Calculated properties

At the r2SCAN+rVV10 level, one H2O molecule in amorphous phase of Al₂SiO₅ (at one cell's bottleneck, in a ring of 4 Al, 2 Si and 6 O atoms, centred 1.54 Å from the nearest atom of the undisturbed glass, closest contact H to O 1.48 Å, at the transition state) (remark: a learned potential made the glass; bonds of the glass change; for the intact gas, which may also react with the glass; a lower path may be missing) shows a harmonic wavenumber ν̃ of the highest-frequency guest mode in a rigid glass matrix of 3710 1/cm, a 2nd highest harmonic frequency from the guest-only partial Hessian of 2970 1/cm, an ω_harm of the guest (3rd highest mode, fixed host) of 1660 1/cm, an ω_harm of the guest (4th highest mode, fixed host) of 940 1/cm, an ω_harm of the guest (5th highest mode, fixed host) of 830 1/cm and an ω_harm of the guest (6th highest mode, fixed host) of 590 1/cm.
At the RPBE ΔSCF on r2SCAN+rVV10 geometries level, an O atom (bonded to Si and Ti of the surface) of reacted N2O (split into N2 (on Ti) and O (on Si and Ti)) on clean C54 TiSi₂(001) surface (coverage 0.64 per nm²) (remark: not checked against measurements; the thin slab distorts; the surface is metastable, as it has a lower form; other products may be lower) shows an O 1s binding energy shift relative to O bonded to N in gas-phase N₂O (work function of the adsorbate-free surface added) of -8.12 eV.
According to rev-vdW-DF2, the reaction Hf(MeCp)(NH2)* → Hf(MeCp)(NH)* + H* on Hf/N-terminated HfN(100) (remark: this method missed its lab check; the program warned about an electronic state; the barrier may be too low, as DFT didn't follow the whole path) has an activation energy from the adsorbed reactant of 0.71 eV.
At the r2SCAN ΔSCF on r2SCAN+rVV10 geometries level, an O atom (in C6H20GeHfN3O3; bonded to H and Ge; donating an H bond to N; one of 2 alike) of the adsorbed product of the step Ge-O-H* + Hf(NMe2)4 → Ge-O-Hf(NMe2)3* + HNMe2 (earlier: GeCl4 binds at O-H and loses Cl as HCl, then H2O replaces the grafted group's Cl with OH, releasing HCl (three times)) on (101) surface of α-cristobalite SiO₂ with a single-silanol density of 4.9 nm⁻² (coverage 0.61 per nm²) (remark: not checked against measurements; the product may have lower forms) shows an O 1s chemical shift referenced to the oxygen atom bonded to 2 H in the free H₂O molecule of -2.72 eV, an initial-state part of BE(O 1s) − BE(1s of O bonded to 2 H in H₂O gas) of 0.06 eV and a final-state term of ΔBE(O 1s) vs. gas-phase H₂O (reference O bonded to 2 H) of -2.78 eV.